{"formula": "amorphous 3:1:1 indium-gallium-zinc oxide", "case": "In atom (bonded to 5 O and 1 H; to 5 O without the defect; 1.98 Å from the defect) at interstitial H (charge -1; as H on metal; nearest metals Zn at 1.6 Å, In at 2.0 Å, In at 2.7 Å, Ga at 3.1 Å and In at 3.4 Å)", "xc": "DFT-r2SCAN", "remark": "not checked against measurements; a learned potential made the glass; usually not the lowest form at this charge; without the cell's charged background, about 0.2 eV higher per unit of positive charge; with the core hole its sign may differ", "initial-state In 1s binding-energy shift (relative to its element's mean in the defect-free film) [eV]": -0.19, "initial-state In 1s binding-energy shift (relative to the same atom without the defect) [eV]": -0.12}
{"formula": "silver (111) surface, bare before adsorption, with 6.9 × 10¹⁴ O atoms/cm² adsorbed", "case": "reaction O(g) → O(surface), A = 0.86 nm² per surface cell", "xc": "r2SCAN+rVV10", "remark": "this method missed its lab check; a rebuilt layer, which a real surface needn't reach", "mean reaction energy (from zero up to this coverage) [eV]": -3.43}
{"formula": "Zn4SeS3", "sg": "#215", "case": "K_{i} defect, atomically ordered alloy, each species in equilibrium with its pure elemental phase", "xc": "r2SCAN with HSE06 band edges", "remark": "a lower state may be missing; not checked against measurements", "formation energy with Fermi level in mid gap [eV]": 1.86, "most stable charge with Fermi level in mid gap [e]": 1}
{"formula": "gas-phase ion-pair formation e⁻ + Mg(NHMe)(NEtMe) → Mg(NEtMe)⁻ + NHMe⁺ (rearranged) + e⁻", "xc": "B2GP-PLYP-D3(BJ)//ωB97X-D3(BJ)", "remark": "not checked against measurements", "thermochemical threshold energy at 0 K [eV]": 8.08}
{"formula": "rutile TiO2", "sg": "P42/mnm", "case": "Mo on Ti's site, charge +1, spin 1/2, about Cs symmetry, nucleus: Ti with 6 O at 1.94 to 2.01 Å, 3.6 Å from the atom with the most spin, mean of 2 alike", "xc": "DD-PBE0 on HSE06 geometries", "remark": "not checked against measurements; its structure isn't quite that of the measured centre", "quadrupole coupling eQVzz/h of ⁴⁷Ti [MHz]": -17.9}
{"formula": "In-Zn-O in the amorphous phase (In:Zn at. ratio 2:1)", "case": "O atom (neighbours Zn at 1.97 Å (which has 4 O), In at 2.02 Å (5 O), Zn at 2.04 Å (5 O); 3.74 Å from the defect) at an O vacancy (charge 0; the missing O was bonded to 1 In and 3 Zn; nearest metals Zn at 1.9 Å, In at 2.2 Å, Zn at 2.3 Å, Zn at 2.3 Å and In at 3.3 Å)", "xc": "DFT-r2SCAN", "remark": "such values missed their lab check; a learned potential made the glass; includes a lasting rearrangement of the glass", "quadrupole coupling C_Q of ¹⁷O [MHz]": 5.16, "field-gradient asymmetry η": 0.43}
{"formula": "amorphous 2:1:3 indium-gallium-zinc oxide", "case": "Zn atom (bonded to 4 O at 1.92 to 1.99 Å), quenched sample no. 6, free of defects", "xc": "r2SCAN with semicore states", "remark": "such values missed their lab check; a learned potential made the glass", "quadrupole coupling C_Q of ⁶⁷Zn [MHz]": 12.1}
{"formula": "diamond(111), with one H on each top C atom, after adsorbing 1.1 HCl per nm²", "case": "A = 0.88 nm² per surface cell", "xc": "rev-vdW-DF2//r2SCAN+rVV10", "remark": "a rebuilt layer, which a real surface needn't reach; r2SCAN+rVV10 missed its lab check on level shifts", "shift of the vacuum level from the unmodified surface (against the potential deep in the slab) [eV]": 0.33}
{"formula": "amorphous InGaZnO4 of low density (5.53 g/cm³)", "case": "O atom (of a hydroxyl; neighbours In at 2.09 Å (which has 5 O), In at 2.18 Å (5 O); H at 0.968 Å; 0.97 Å from the defect) at interstitial H (charge +1; as a hydroxyl; nearest metals In at 2.5 Å, In at 2.6 Å, Ga at 2.9 Å, In at 3.2 Å and In at 3.5 Å)", "xc": "LAK on r2SCAN geometries", "remark": "such values missed their lab check; a learned potential made the glass; the sign means little, as η is near 1", "quadrupole coupling C_Q of ¹⁷O [MHz]": -6.95, "field-gradient asymmetry η": 0.81}
{"formula": "non-crystalline GeSe", "case": "reaction Ge-Ge + HCl → Ge-Cl + H-Ge of one molecule with one Ge-Ge bond, one typical site, d(Ge–Ge) = 2.47 Å, attacked Ge bound to 2 Se + 2 Ge, leaving Ge to 2 Se + 2 Ge, ∠(attacked–leaving–neighbor) = 91°, 102°, 151°", "xc": "r2SCAN+rVV10", "remark": "a learned potential made the glass; the highest of 2 saddles; a higher saddle may lie on the way", "zero-point correction to the transition-state energy (relative to the free gas and the empty glass) [eV]": -0.01}
{"formula": "As-doped ZnO (P63mc, 2.78% of Zn sites substituted, 1.2×10²¹ cm⁻³)", "case": "periodic array of neutral dopants, undoped r2SCAN lattice, site symmetry m, no SOC", "xc": "HSE06 on r2SCAN geometries", "remark": "not checked against measurements; another form is close in energy, and other methods may prefer it", "theoretical mean energy of the impurity band in the gap (above the valence band edge) [eV]": 0.59, "theoretical bottom of the impurity band in the gap (above the valence band edge) [eV]": 0.38, "theoretical top of the impurity band in the gap (above the valence band edge) [eV]": 0.70, "filling of the impurity band in the gap [%]": 100, "share on As of the impurity band in the gap [%]": 16, "share on As's neighbors of the impurity band in the gap [%]": 64}
{"formula": "H2O2(ads) → OOH(ads) + H(ads) on the Pt(111) surface", "xc": "rev-vdW-DF2", "remark": "not checked against measurements", "reaction energy (each species adsorbed separately) [eV]": 0.15}
{"formula": "Si3Ge (space group P-4m2) in which Zn replaces 2.08% of the Si atoms (7.5×10²⁰ cm⁻³)", "case": "chemically ordered alloy, neutral supercell dopants, site coordinated by 2 Si + 2 Ge, host r2SCAN lattice constants, mm2 site symmetry, SOC neglected", "xc": "DFT-r2SCAN", "remark": "not checked against measurements; another form is close in energy, and other methods may prefer it; one dopant per cell can't show mixed charge states", "number of free holes per dopant": 2}
{"formula": "Ge", "sg": "#227", "case": "ordered substitutional alloy with As occupying 1/16 of the Ge sites, F-43m Ge15As simulation cell, zero net charge", "xc": "DFT-r2SCAN", "remark": "good to about 1 Å³", "volume change per As atom (from the pure host) [Å³]": 5.6}
{"formula": "pristine (0001) facet of β-phase Si3N4", "case": "surface N atom (bonded to 2 Si, and to Mg of the adsorbate; 0.2 Å below the adsorbate-free surface's top heavy atom; one of 2 alike) beside adsorbed MgCp2 (with a ligand detached from its metal), surface concentration Γ = 0.67 nm⁻²", "xc": "r2SCAN+rVV10", "remark": "the surface is metastable, as it has a lower form; partly dissociated, with a bond stretched by over 18%; at best metastable, as a reacted form is lower", "shortest bond length N-Si [Å]": 1.63, "longest bond length N-Si [Å]": 1.72, "bond length N-Mg (to the adsorbate) [Å]": 2.14}
{"formula": "In-Zn-O in the amorphous phase (In:Zn at. ratio 1:2)", "case": "O atom (bonded to 3 In and 1 Zn; 3.67 Å from the defect) at an O vacancy (charge 0; the missing O was bonded to 2 In and 2 Zn; nearest metals In at 1.7 Å, Zn at 2.1 Å, Zn at 2.4 Å, In at 2.6 Å and Zn at 3.2 Å)", "xc": "DFT-r2SCAN", "remark": "not checked against measurements; a learned potential made the glass; it may ionize in a larger cell; with the core hole its sign may differ", "initial-state O 1s binding-energy shift (relative to its element's mean in the defect-free film) [eV]": -0.17, "initial-state O 1s binding-energy shift (relative to the same atom without the defect) [eV]": -0.16}